{"formula": "Ga2PdY", "sg": "No. 63", "case": "neutral Pd monovacancy (V_Pd), 32-atom supercell, referenced to the pure elements", "xc": "PBEsol", "E_form [eV]": 2.61}